First-principles data

| compound | space group | case | method | remark | result |
|---|---|---|---|---|---|
| non-crystalline In–Ga–Zn oxide with [In]:[Ga]:[Zn] = 1:3:6 | - | O atom (neighbours Ga at 1.82 Å (which has 3 O), Zn at 2.06 Å (5 O), In at 2.10 Å (5 O); 3.1 Å from the defect) at an O vacancy holding one H (charge 0; as H on metal; the missing O was bonded to 1 In, 2 Ga and 1 Zn; nearest metals Zn at 1.7 Å, Ga at 1.9 Å, Ga at 2.3 Å, In at 2.7 Å and Ga at 3.2 Å) | r²SCAN | a learned potential made the glass; it may ionize in a larger cell; this form is never the stable one in HSE06 | s-projected atomic spin population (PAW sphere) 0.008 electrons; p-orbital spin population in the atom's PAW sphere 0.045 electrons |
| Zn substituted at the Ni position in non-crystalline Ni₅₅W₄₅ | - | average over sites | RPBE on r2SCAN geometries | not checked against measurements; a learned potential made the glass | formation energy of the substitutional atom, bulk Zn and Ni references 0.37 eV |
| theta-Al₂O₃ | - | Hᵢ defect, Cs-symmetric defect, net charge -1 | PBEsol at r2SCAN's lattice | - | average distance between the defect H atom and 2 neighboring Al atoms 1.631 Å |
| isolated slab with 5 metal-atom layers built from bulk non-polar Pbcn Hf₀.₅Zr₀.₅O₂ in the (111) orientation | - | Miller indices referred to a 4.9 × 5.7 × 5.2 Å cell, alternating Hf and Zr planes, under -1.5% biaxial strain, clean surfaces | one-shot HSE06 on r2SCAN+rVV10 orbitals and geometries | not checked against measurements | excess energy of the equally strained parent bulk over the zero-strain bulk monoclinic polymorph (P21/c) 102.3 meV per cation |
| In₃AlAs₄ | P-43m, #215 | Au(In) defect, ordered alloy | DD-RSH-CAM | spin-orbit coupling matters here, and is left out; less sure for a partly filled d or f shell; a charge may not be stable | (−/2−) charge transition level above the VBM 1.00 eV; (−/2−) charge transition level below the CBM 0.16 eV |
| gas-phase dissociation AsMe2(OiPr)⁻ → AsMe(OiPr) + CH3⁻ | - | - | ωB97M-V//ωB97X-D3(BJ) | not checked against measurements; the ion is at best metastable | 0 K dissociation energy 1.98 eV |
| c-BN | - | S(N)-S(N), most stable geometry for each charge state | HSE | the pair may not be bound; not checked against measurements | (2+/0) charge transition level above the VBM 5.21 eV; dε(+2/0)/dP, referenced to the VBM 8 meV/GPa; pressure coefficient of EC − ε(+2/0) -5 meV/GPa |
| bare (110)-oriented tantalum surface | - | O atom (bonded to H and C, and to 2 Ta of the surface) of intact adsorbed acetic acid, coverage 0.81 × 10¹⁴ cm⁻² | r2SCAN ΔSCF on r2SCAN+rVV10 geometries | not checked against measurements; at best metastable, as a reacted form is lower | O 1s BE shift (adsorbate-free surface WF added, ref. O bound to H and C in AcOH gas) -1.07 eV; initial-state part of the O 1s shift (relative to O bonded to H and C in gaseous AcOH, after adding the adsorbate-free surface's work function) 2.51 eV; final-state (screening) part of the O 1s shift (relative to O bonded to H and C in gaseous AcOH, after adding the adsorbate-free surface's work function) -3.58 eV |
| GeS₂ with an amorphous structure | - | reaction S-S + CH3OH → S-OCH3 + H-S of one molecule with one S-S bond, at one 2.06 Å bond picked for a low transition state, with the attacked S bonded to 1 S and 1 Ge, and the leaving S to 1 S and 1 Ge at an angle of 100° to the bond, with the molecule beside it, before it reacts | r2SCAN+rVV10 | a learned potential made the glass | S–S distance between the attacked center and the leaving atom 2.06 Å; interatomic distance from the attacked S center to the O of the reacting molecule 6.63 Å; distance of the transferred hydrogen atom from the molecule's oxygen atom 0.97 Å; d(S_leaving–H_transferred) 6.79 Å |
| Zr-doped InP (F-43m, 6.1×10²⁰ cm⁻³, 3.12% of In sites substituted) | - | periodic charge-neutral dopants, lattice of the undoped crystal from vdW-corrected r2SCAN (rVV10), site point group -42m, no spin-orbit coupling | LAK on r2SCAN geometries | not checked against measurements; another form is close in energy, and other methods may prefer it; other states lie between the host-like edges | theoretical eigenvalue gap between occupied and empty bands of the doped system on the k-mesh used 0.261 eV |
| all-amorphous Al₂O₃-on-In₃GaZn₂O₈ stack | - | Al atom (bonded to 4 O at 1.73 to 1.85 Å; 2.5 Å from the defect's centre; 5.1 Å into the amorphous Al2O3 from the interface) at an O vacancy with added F (charge +1; 5.1 Å into the amorphous Al2O3 from the interface) in a stack | PBEsol ΔSCF on HSE06 geometries | atoms' shifts narrowly missed their lab check; one small model of the interface; the frozen core made Al's shifts 12% off in test molecules | Al 2p core-level shift (CLS) referenced to the same atom in the defect-free cell 0.65 eV; initial-state component of the Al 2p CLS vs. the same atom in the defect-free cell 0.60 eV; final-state contribution to the Al 2p core-level shift relative to the same atom without the defect 0.05 eV |
| the reaction (CH3)2NNH2* → N(CH3)2* + NH2* on Mo(110) precovered with 5.3 I per nm² | - | 1.12 nm² cell | r2SCAN+rVV10//rev-vdW-DF2 | the same calculation in rev-vdW-DF2 missed its lab check on clean surfaces' barriers; the barrier may be too high, as the path starts above the reactants' lowest state; the layer rearranges into a higher form than its reference, and a lower one may exist | ETS − EIS, with the adsorbed reactant as initial state 0.88 eV; ETS(covered) − ETS(clean), both relative to the gas phase 1.27 eV |
| GaN in the flat-layer P6_3/mmc-type hexagonal structure (planarity imposed), 8.33% of cation sites occupied by In | - | εxx = εyy = -2% referred to the wurtzite phase's (0001) plane, one SQS realization, Ga₄₄In₄N₄₈ | r²SCAN | the same calculation in HSE06 missed its lab check | theoretical bandgap energy (counting any defect levels) 2.1 eV |
| W on Hf's site near the interface of monoclinic HfO2(001) on amorphous SiO2 | - | 1.1 Å into the monoclinic HfO2 from interface 2, at a site bonded to 7 O | TASK | one site in one model; includes a wider rearrangement of the stack; the same calculation in HSE06 missed its lab check | trap energy above the monoclinic HfO₂ valence band, -1/-2 transition 5.38 eV; trap energy above the monoclinic HfO₂ valence band, -2/-3 transition 5.19 eV |
| perovskite CaTiO₃ with 1 Ti replaced by Ce in a supercell of 8 formula units | - | unstressed, P1 symmetry, axes ordered a ≤ b ≤ c (pseudocubic), single domain, 0 K, fixed strain | r2SCAN+rVV10 with PBEsol's Born charges and ε∞ | this method missed its lab check; seems to include a switch that may be irreversible; the cell is polar, so this may be a frozen ferroelectric's response; r2SCAN+rVV10 overestimates undoped CaTiO3's permittivity | secant permittivity along a between ±1 MV/cm 118; ΔPa at E = 1 MV/cm (stiffer polarity) 6.58 μC cm⁻²; stored energy density at 1 MV/cm along a (stiffer field polarity) 3.41 J/cm³; induced polarization along the a axis at 1 MV/cm for the softer field polarity 14.13 μC cm⁻²; stored energy density at 1 MV/cm along a (softer field polarity) 3.45 J/cm³ |
| interstitial O₂ in a-InGaZnO with In:Ga:Zn = 5:1:6 | - | adjacent to a void, where the charge 0 state is a triplet O₂ molecule with one O bound to Zn (2.32 Å) and one bound to no metal | DD-PBE0 | a learned potential made the glass; not checked against measurements, and a related check on crystals missed; one site in one model; includes a lasting rearrangement of the glass | (−/2−) charge transition level below the CBM 0.72 eV |
| cubic Y2O3 | Ia-3 | F on O's site next to Zr on Y's site, charge 0, on the Y site with 6 O at 2.25 to 2.33 Å | r²SCAN | - | Bader charge of one O atom 2.1 Å from the defect center -1.47 e; Bader charge of one O atom 2.3 Å from the defect center -1.47 e; Bader charge of one O atom 2.5 Å from the defect center -1.44 e; Bader charge of one O atom 2.7 Å from the defect center -1.45 e; Bader charge of one Y atom 2.8 Å from the defect center 2.22 e; Bader charge of one Y atom 2.9 Å from the defect center 2.21 e |
| (Mg, Mo) co-doped layered hexagonal AlN with 37.5% Mg and 12.5% Mo on the cation sites, layers held flat | - | zero pressure, one Al₂₄Mg₁₈Mo₆N₄₈ SQS | HSE06 on r2SCAN+rVV10 geometries | this method missed its lab check; a structure wasn't relaxed in its final electronic state; a structure has almost no gap, so the k-mesh may be too coarse | theoretical bandgap energy (counting any defect levels) 0.6 eV |
| one additional S atom incorporated in an amorphous Ta₄N₅ matrix | - | averaged over structural models, excluding tunneling | PBEsol + harmonic transition-state theory on rescaled r2SCAN geometries and vibrations | not checked against measurements; a most stable site has a host atom moved to another place, and a lower one may have been missed; a site's energy may be too low, if the glass itself settled; mostly host atoms move at a saddle, so the prefactor is poor; leaves out a cell with no converged saddle; for H in metallic glasses such barriers are mostly above the measured ones; a learned potential made the glass; may be off by several orders of magnitude | decimal logarithm of diffusivity D in m²·s⁻¹ at T = 25 °C -73.7; decimal logarithm of diffusivity D in m²·s⁻¹ at T = 100 °C -60.2; decimal logarithm of diffusivity D in m²·s⁻¹ at T = 400 °C -36.4 |
| one P atom on free-standing monolayer 1H-WS2 with one S vacancy in the upper face | - | - | transition-state theory on HSE06-D3(BJ) on r2SCAN+rVV10 geometries | not checked against measurements; bonds of the sheet break open; new bonds form within the sheet; a lower path may be missing; the atom probably desorbs more easily than it passes; rough, by a factor of ten or more; no tunnelling | log10 of the barrier-crossing rate through the sheet in s⁻¹, guest landed from above, 25 °C -99.9; log10 of the barrier-crossing rate through the sheet in s⁻¹, guest landed from above, 400 °C -37.1 |
| amorphous In-Zn oxide (In:Zn = 1:2) | - | Zn atom (bonded to 5 O at 1.99 to 2.22 Å), defect-free, quenched sample 3 | r²SCAN | such values missed their lab check; a learned potential made the glass; the sign means little, as η is near 1 | ⁶⁷Zn quadrupolar coupling constant C_Q -16.7 MHz; asymmetry ηQ of the quadrupole coupling tensor 0.94 |
| diamond-cubic Ge | Fd-3m | B on Ge's site next to S on Ge's site, at the measured lattice, charge +1, C3v symmetry, local vibrational mode: the 2nd highest of 2 | r²SCAN | - | vibrational frequency in the harmonic approximation 328 1/cm; harmonic mode frequency ω (64-site supercell, Brillouin zone sampled at one point) 332 1/cm; harmonic wavenumber ν̃ after ¹¹B → ¹⁰B isotope substitution of the defect boron atom 341 1/cm; vibrational frequency in the harmonic approximation with the defect's sulfur-32 replaced by sulfur-34 328 1/cm |
| monoclinic (P21/c) ZrO2 with Y on 6.25% of the cation sites and Mo on 3.12% of the cation sites | - | stress-free, one quasi-random Zr29Y2MoO64 cell | GGA-PBEsol | not checked against measurements | energy above the polar orthorhombic phase (Pca2_1) -44.6 meV per formula unit |
| gas-phase ligand exchange between Ir(CH₃)₃F₃ and Al(CH₃)₃ to form Ir(CH₃)₄F₂ and Al(CH₃)₂F | - | - | ωB97X-D3(BJ) | - | r(Ir–C) for the bond formed in the first product 2.14 Å; Mayer bond order (MBO) of the newly formed Ir–C bond in the first product 0.86; Hirshfeld charge of Ir in the first product 0.49 e; new Al–F bond length in the second product 1.67 Å; Mayer bond index for the Al-F bond formed in the second product 1.06; net charge on Al in the second product from Hirshfeld population analysis 0.65 e |
| a-In-Ga-O (cation ratio In:Ga = 1:2) | - | O atom (neighbours Ga at 1.84 Å (which has 4 O), Ga at 1.87 Å (5 O), Ga at 1.91 Å (4 O)), melt-quench model no. 8, without defects, 1 eV smearing, energy calibration from the experimental ZnO peak position | r2SCAN with a full core hole | not checked against measurements; a learned potential made the glass | σ_peak of the O K-edge absorption (single peak) 1.59 Mb |
| first transition state in the aqueous cleavage of the Si-Si bond of Si(OH)-Si at a corner of a ten-atom cage cut from silicon and capped with H, as on a (111) face (a cluster model of silicon) by OH⁻ | - | 3 further explicit waters, etchant at 1 mol/L, associative path; at this point: Si-O forms and H transfer | ωB97M-V/SMD//B3LYP-D4 | - | Si–Si(leaving group) Wiberg bond index 0.94; IAO-derived charge of the silicon center 0.63 e; partial charge on the leaving silicon from intrinsic atomic orbital analysis 0.19 e; Wiberg bond index of the forming Si–O bond 0.15 |
| Ti on Si's site near the interface of SiO2 on the polar faces of 4H-SiC | - | 1.3 Å into the 4H-SiC from interface 2, the C face, (000-1), of 4H-SiC against SiO2, at a site bonded to 4 C, Fermi level at the VBM of 4H-SiC, against hcp Ti and Si | r²SCAN | one site in one model; includes a wider rearrangement of the stack; its depth differs with its charge; not checked against measurements | formation energy, charge state -2 5.53 eV |
| VN | P-6m2, #187 | Bi(N) defect, chemical potentials bounded by the elemental phases or spontaneous vacancy formation, competing compounds not considered | optB86b-vdW on r2SCAN geometries | not checked against measurements | defect formation energy of dissolved Bi, V-rich chemical potentials, bulk Bi reference 11.23 eV; defect formation energy of dissolved Bi, N-rich chemical potentials, bulk Bi reference 13.96 eV |
| bare GaP(110) | - | etch step *PH + HCl(g) → Cl (on 1 Ga) + *PH-H (HCl splitting its H-Cl bond; once the site has reacted with 1 HCl), 1.25 nm² cell | rev-vdW-DF2//r2SCAN+rVV10 | not checked against measurements | adsorption energy E_ads prior to reaction, with negative values for exothermic adsorption -0.75 eV; product energy with respect to the separated reactants -0.45 eV |
| (0001) face of wurtzite-structure ZnO after hydroxylation, carrying 5.6 OH bridges per nm² | - | surface O atom (bonded to Zn, and to Cl of the adsorbate; accepting an H bond from O; 0.7 Å above the adsorbate-free surface's top heavy atom) beside reacted Cl2 (split into Cl (on Zn) and Cl (on O and Zn)), coverage 0.92 × 10¹⁴ cm⁻² | r2SCAN ΔSCF on r2SCAN+rVV10 geometries | its lab check passed, but had no case like this; the slab has an unscreened polarization field; other products may be lower; less sure, as electrons probably drifted into a level that the hole pulls down | relaxation contribution to the O 1s chemical shift with respect to the substrate peak 0.44 eV |
| a-InGaZnO₄ obtained at a quenching rate of 3 K ps⁻¹ | - | Zn atom (bonded to 4 O; 2.36 Å from the defect) at an O vacancy with one H 4.4 Å away (charge +1; as H on metal; the missing O was bonded to 2 Ga and 1 Zn; the metals nearest to the vacant site are Ga at 1.8 Å, Ga at 2.0 Å, Zn at 2.7 Å, Zn at 2.9 Å and Zn at 3.2 Å) | LAK on r2SCAN geometries | such values missed their lab check; a learned potential made the glass | ⁶⁷Zn quadrupolar coupling constant C_Q 34.8 MHz |
| LaF3(0001) | - | ligand transfer F* + HBr → Br* + HF, which hands Br to a top La atom (originally bonded to 9 F), 1.33 nm² cell | transition-state theory on ωB97M-V//r2SCAN+rVV10 | r2SCAN+rVV10 missed its lab check on barriers; a lower path may exist; the products lie above the transition state | log10 of the rate of passing over the activation barrier in s⁻¹ per available site, gas reactant at 1 Torr, 350 °C 4.6; lg(k/s⁻¹) at 150 °C, reactant already adsorbed 11.0; lg(k/s⁻¹) at 250 °C, reactant already adsorbed 11.2; lg(k/s⁻¹) at 350 °C, reactant already adsorbed 11.4 |